Calculated properties

Crystal & Space group & Case & Method & Remark & Result \\
\hline
ordered Sc0.875Al0.125N & P2/m & As_{N} (site 3 of 4), 1-in-16 replacement & r2SCAN meta-GGA & - & computed gap between filled and empty levels 0.107 eV \\
ordered YSc3Al0.5Ga0.5N5 & C2 & - & DFT (PBEsol) & doubtful: the cell and its end members may not have kept one structure & energy of mixing from YSc3GaN5 and YSc3AlN5 in the Imm2 structure -2.157 meV/atom \\